Simulation summary

Crystal  Space group  Case  Theory  Remark  Result
TaP (tantalum phosphide)  I4₁md, no. 109  Mn replacing Ta, 1/18 substitution  r²SCAN+rVV10  -  substitution energy E_sub 2.02 eV
ordered Cd₀.₆Hg₀.₄Te  Cm, no. 8  neutral vacancy on the Te sublattice (next to 3 Cd and 1 Hg), supercell size: 30 atoms  MS-B86bl  -  calculated max. energy gap near E_F 0.495 eV; calculated ε(lowest unoccupied) − ε(highest occupied) 0.495 eV
Be₈SeO₇  P3m1, no. 156  -  DFT (PBEsol)  -  formation energy -2.35 eV atom⁻¹
ordered In₀.₇₅Al₀.₂₅As₀.₈₇₅Sb₀.₁₂₅  P3m1, no. 156  Ge replacing As (site 4 of 7), 3.57% Ge-doped  r2SCAN meta-GGA  -  calculated ε(lowest unoccupied) − ε(highest occupied) 0.000 eV
V7Rh  Im-3m  neutral V vacancy (next to 2 Rh and 6 V), 32-atom cell  DFT (PBEsol)  -  near-Fermi-level density of states (DOS, window half-width ≈ 0.4 eV) 1.237 states/eV per atom
Pb₃Sn₃S₄Se₂  P1̄, no. 2  -  DFT-LDA  -  calculated ε(lowest unoccupied) − ε(highest occupied) 0.080 eV
BaI₄  P1̄, no. 2  (010) surface plane, 15.7 Å thick layer  DFT (PBEsol)  -  γ_surf 0.18 J m-2
ordered MgS₀.₂₅Te₀.₇₅  Pmn2₁, no. 31  -  r²SCAN+D3(BJ)  -  calculated max. energy gap near E_F 3.068 eV; calculated ε(lowest unoccupied) − ε(highest occupied) 3.068 eV
Ag₄Cu  R3̄m, no. 166  -  DFT-LDA  -  near-Fermi-level density of states (DOS, window half-width ≈ 0.2 eV) 0.274 states/eV per atom
MgZn₂WN₄  I4̄2m, no. 121  (100) surface plane, 9.4 Å thick layer  N12  -  E_vac − E_CBM 5.12 eV
monazite-type calcium selenate  -  F replacing O (site 4 of 4), 1/16 substitution  TASK  -  total spin magnetic moment of the cell 0.999 μ_B; maximum atom-resolved spin moment 0.259 μ_B
Y₂PtAl  P4/mmm, no. 123  (110) surface plane, 10.0 Å thick layer  DFT (PBEsol)  -  electron work function 3.53 eV
γ′-trinickel aluminide  -  Pb replacing Ni, 8.33% Pb-doped  SCAN+rVV10  doubtful: the average over energy may be far from the value at the Fermi level itself, and can even change the other way  near-Fermi-level density of states (DOS, window half-width ≈ 0.4 eV) 0.629 states/eV per atom
V₂CoGa  P4/mmm, no. 123  neutral Co-on-Ga antisite defect, 32-atom cell, chemical potentials of the pure elements  r²SCAN+rVV10  -  E_form 0.58 eV
MoRu₅  P6̄m2, no. 187  -  BEEF-vdW  -  near-Fermi-level density of states (DOS, window half-width ≈ 0.4 eV) 0.991 states/eV per atom
MnS₂ (manganese disulfide)  R3̄m, no. 166  -  rMS-RPBEl  -  net magnetic moment μ 0.99 μB per atom